DFT results

Within rev-vdW-DF2, the band of the antisymmetric Si-H stretch of SiH3 bonded to Ge (2 modes per cell) at the reacting site after the step Si2H6(g) → SiH3* + SiH3* (at neighbouring atoms of two dimers in one row (bare Si and bare Ge)) on Si(001)-2×1 with all other surface sites capped by H (2.4 nm² cell) (remark: the product may have lower forms) is found to have an ω_harm (intensity-weighted mean) of 2149 1/cm. Within r2SCAN meta-GGA, interstitial H in zinc-blende GaAs [F-43m] (charge +1, C3v symmetry, local vibrational mode: the highest of 2, mainly a stretch of As-H) (remark: rough, as the stretch pulls hard on its neighbours) is found to have a harm. freq. of 2106 1/cm, a harmonic vibrational frequency (64-site supercell, single k-point) of 2113 1/cm and a harmonic wavenumber with deuterium substituted for the hydrogen atom of the defect of 1497 1/cm. Within GGA-PBEsol, the band of the O-H stretch of weakly hydrogen-bonded OH bonded to Si (the higher in wavenumber of 2 such; one mode per cell) at the reacting site after the step Hf-O-H* + ZrCl4 → Hf-O-ZrCl3* + HCl (earlier: HfCl4 binds at O-H and loses Cl as HCl, then H2O replaces the grafted group's Cl with OH, releasing HCl (three times)) on α-cristobalite SiO2(101) surface with 4.9 single silanol groups per nm² (1.6 nm² cell) (remark: such values missed their lab check in r2SCAN+rVV10; the product may have lower forms) is found to have a harm. freq. of 3538 1/cm. A complex of a substitutional iron impurity at the gallium site and the hydrogen interstitial in beta-gallia (charge +1, at a 6-fold site of Ga, Cs symmetry, local vibrational mode: the 2nd highest of 3, a bend or wag of H across its bond to O) was studied in PBEsol at r²SCAN's lattice, where its harm. freq. equals 1404 1/cm. The band of the C-H stretch of CH3 bonded to N (the 2nd highest in wavenumber of 5 such; 4 modes per cell) at the reacting site after the step Hf(NMe2)4 → Hf(NMe2)3* + NMe2* on bare (0001)-oriented Ru (1.0 nm² cell) was studied in rev-vdW-DF2 (remark: such values missed their lab check in r2SCAN+rVV10; the product may have lower forms), where its ω_harm (intensity-weighted mean) equals 2880 1/cm. Within HSE06 at r²SCAN's lattice, a complex of a substitutional silicon impurity at the zirconium site and the hydrogen interstitial in monoclinic zirconium oxide [P2_1/c, no. 14] (charge -1, C1 symmetry, local vibrational mode: the 2nd highest of 6, a bend or wag of H across its bond to Si) (remark: its lab check passed, but had no case like this) is found to have a harm. freq. of 965 1/cm. gaseous MoHCl2 (name: dichlorohydridomolybdenum) was studied in ωB97X-D3(BJ), where its harmonic wavenumber of normal mode 1 of 6 in order of increasing frequency equals 86 1/cm, its harmonic wavenumber of normal mode 2 of 6 in order of increasing frequency equals 160 1/cm, its harmonic wavenumber of normal mode 3 of 6 in order of increasing frequency equals 406 1/cm, its harmonic wavenumber of normal mode 4 of 6 in order of increasing frequency equals 418 1/cm, its harmonic wavenumber of normal mode 5 of 6 in order of increasing frequency equals 554 1/cm and its harmonic wavenumber of normal mode 6 of 6 in order of increasing frequency equals 1951 1/cm. Within r²SCAN+rVV10, the band of the bend of GeH bonded to three Ge (8 modes per cell) at the reacting site before the step Ge-H* + Hf(NMe2)4 → Ge-Hf(NMe2)3* + HNMe2 on H/Ge(100)-(2×1) at 1 ML coverage (one H on each dimerized Ge) (1.3 nm² cell) is found to have an ω_harm (intensity-weighted mean) of 551 1/cm and a harmonic frequency of the deuterated isotopologue (D replacing H) of 394 1/cm. C on Si's site next to Ti on Si's site in β-Si3N4 [P63/m] (charge 0, Cs symmetry, local vibrational mode: the 2nd highest of 2, mostly of atoms other than the defect's C, in a phonon gap) was studied in PBEsol at r²SCAN's lattice (remark: its lab check passed, but had no case like this; may lie within the host's longitudinal optical band), where its harm. freq. equals 772 1/cm. Within r2SCAN meta-GGA, a complex of a substitutional silicon impurity at the gallium site and the hydrogen interstitial in wurtzite gallium(III) nitride (charge 0, Cs symmetry, local vibrational mode: the 9th highest of 11, in a phonon gap) (remark: its lab check passed, but had no case like this) is found to have a harm. freq. of 409 1/cm and a harmonic frequency with the defect's ²⁸Si replaced by ³⁰Si of 403 1/cm. Within ωB97X-D3(BJ), gaseous LaFCl2⁻ (doublet, anion of: dichlorofluorolanthanum) is found to have a harmonic wavenumber of normal mode 1 of 6 in order of increasing frequency of 60 1/cm, a harmonic wavenumber of normal mode 2 of 6 in order of increasing frequency of 78 1/cm, a harmonic wavenumber of normal mode 3 of 6 in order of increasing frequency of 97 1/cm, a harmonic wavenumber of normal mode 4 of 6 in order of increasing frequency of 278 1/cm, a harmonic wavenumber of normal mode 5 of 6 in order of increasing frequency of 286 1/cm and a harmonic wavenumber of normal mode 6 of 6 in order of increasing frequency of 475 1/cm. Within GGA-PBEsol, the band of the C-H stretch of CH3 bonded to N (the 3rd highest in wavenumber of 3 such; one mode per cell) at the reacting site after the step SiMe3(NMe2) → SiMe3* + NMe2* on bare monoclinic HfO2(-111) (1.3 nm² cell) (remark: such values missed their lab check in r2SCAN+rVV10; the product may have lower forms) is found to have a harm. freq. of 2671 1/cm. A complex of the hydrogen interstitial and an oxygen self-interstitial in alpha-aluminium oxide [R-3c, no. 167] (charge +1, C1 symmetry, local vibrational mode: the highest of 4, mainly a stretch of O-H) was studied in RPBE at r²SCAN's lattice (remark: rough, as the stretch pulls hard on its neighbours), where its harmonic vibrational frequency (80-site supercell, single k-point) equals 2053 1/cm. gaseous IrFCl2⁺ (doublet, cation of: dichlorofluoroiridium) was studied in ωB97X-D3(BJ) (remark: a ground state's spin is unsure), where its harmonic wavenumber of normal mode 1 of 6 in order of increasing frequency equals 100 1/cm, its harmonic wavenumber of normal mode 2 of 6 in order of increasing frequency equals 117 1/cm, its harmonic wavenumber of normal mode 3 of 6 in order of increasing frequency equals 157 1/cm, its harmonic wavenumber of normal mode 4 of 6 in order of increasing frequency equals 488 1/cm, its harmonic wavenumber of normal mode 5 of 6 in order of increasing frequency equals 496 1/cm and its harmonic wavenumber of normal mode 6 of 6 in order of increasing frequency equals 770 1/cm. The band of the rock of GeH3 bonded to Si (mixed with the motion of the slab's own bonds; 2 modes per cell) at the reacting site after the step GeH4(g) → GeH3* + H* (at the two atoms of one dimer (bare Si and bare Si)) on clean Si0.25Ge0.75(001)-2×1 (2.5 nm² cell) was studied in GGA-PBEsol (remark: the product may have lower forms), where its ω_harm (intensity-weighted mean) equals 445 1/cm. Within RPBE at r²SCAN's lattice, a complex of a substitutional fluorine impurity at the oxygen site and the hydrogen interstitial in HZO [Pc, no. 7] (polar orthorhombic phase, Hf and Zr in alternate (001) planes, charge 0, at a 3-fold site of O, C1 symmetry, local vibrational mode: the 3rd highest of 3) is found to have a harmonic vibrational frequency (96-site supercell, single k-point) of 1025 1/cm. A complex of a substitutional oxygen impurity at the carbon site and the oxygen interstitial in 4H-silicon carbide [P6_3mc, no. 186] (4H polytype, charge 0, C1 but nearly Cs symmetry, local vibrational mode: the 2nd highest of 3, an asymmetric Si-O-Si stretch) was studied in PBEsol at r²SCAN's lattice, where its harm. freq. equals 1093 1/cm. The band of the symmetric P-H stretch of PH2 bonded to P (one mode per cell) at the reacting site after the step PH3(g) + H* → PH2* + H2(g) (at a surface P atom; with one H on each dimer) on H-covered In0.5Ga0.5P(001)-2×2 (1.3 nm² cell) was studied in r²SCAN+rVV10 (remark: the product may have lower forms), where its harm. freq. equals 2365 1/cm, its band position with Morse anharmonic correction equals 2273 1/cm and its harmonic frequency of the deuterated isotopologue (D replacing H) equals 1696 1/cm. Ga on In's site next to interstitial H in bixbyite In2O3 [Ia-3] (charge +1, C1 symmetry, local vibrational mode: the highest of 4, mainly a stretch of O-H) was studied in PBEsol at r²SCAN's lattice (remark: rough, as the stretch pulls hard on its neighbours), where its harm. freq. equals 3121 1/cm. Within HSE06 at r²SCAN's lattice, a complex of the hydrogen interstitial and the hydrogen interstitial in hafnium orthosilicate [I4_1/amd, no. 141] (charge -2, C2 symmetry, local vibrational mode: the 3rd highest of 4, shared by the defect's H and H) is found to have a harm. freq. of 1373 1/cm. Within r2SCAN meta-GGA, a complex of a substitutional carbon impurity at the nitrogen site and a substitutional carbon impurity at the nitrogen site in disilicon dinitride oxide [Cmc2_1, no. 36] (charge +2, C1 symmetry, local vibrational mode: the 2nd highest of 2, mainly a stretch of Si-C, in a phonon gap) (remark: its lab check passed, but had no case like this; the structure may be metastable in r2SCAN; may lie within the host's longitudinal optical band) is found to have a harm. freq. of 791 1/cm and a wavenumber ν̃ in the harmonic approximation (Si-30 replacing one Si-28 atom 1.88 Å away from the defect's C) of 787 1/cm. F on O's site next to interstitial H in anatase TiO2 [I41/amd] (charge +2, C1 but nearly Cs symmetry, local vibrational mode: the highest of 2, mainly a stretch of O-H) was studied in PBEsol at r²SCAN's lattice (remark: the defect's name may not fit its relaxed structure), where its harm. freq. equals 3413 1/cm. Within RPBE at r²SCAN's lattice, a complex of a substitutional sodium impurity at the copper site and the hydrogen interstitial in cuprite (dicopper oxide) (charge 0, C1 but nearly Cs symmetry, local vibrational mode: the 2nd highest of 3) is found to have a harm. freq. of 729 1/cm. Within RPBE, a complex of a substitutional carbon impurity at the sulfur site and the hydrogen interstitial in 2H-tungsten disulphide (2H polytype, at the measured lattice, charge -1, C3v symmetry, local vibrational mode: the 3rd highest of 4) is found to have a harm. freq. of 640 1/cm. Within ωB97X-D3(BJ), gaseous SiClI2⁺ (singlet, cation of: chlorodiiodosilyl radical) is found to have a harmonic wavenumber of normal mode 1 of 6 in order of increasing frequency of 92 1/cm, a harmonic wavenumber of normal mode 2 of 6 in order of increasing frequency of 134 1/cm, a harmonic wavenumber of normal mode 3 of 6 in order of increasing frequency of 193 1/cm, a harmonic wavenumber of normal mode 4 of 6 in order of increasing frequency of 271 1/cm, a harmonic wavenumber of normal mode 5 of 6 in order of increasing frequency of 558 1/cm and a harmonic wavenumber of normal mode 6 of 6 in order of increasing frequency of 690 1/cm. Within ωB97X-D3(BJ), gaseous Re(NH2)⁻ (sextet, anion of: amidorhenium) (remark: a structure keeps a stray imaginary mode) is found to have a harmonic wavenumber of normal mode 2 of 6 in order of increasing frequency of 487 1/cm, a harmonic wavenumber of normal mode 3 of 6 in order of increasing frequency of 493 1/cm, a harmonic wavenumber of normal mode 4 of 6 in order of increasing frequency of 1529 1/cm, a harmonic wavenumber of normal mode 5 of 6 in order of increasing frequency of 3531 1/cm and a harmonic wavenumber of normal mode 6 of 6 in order of increasing frequency of 3630 1/cm.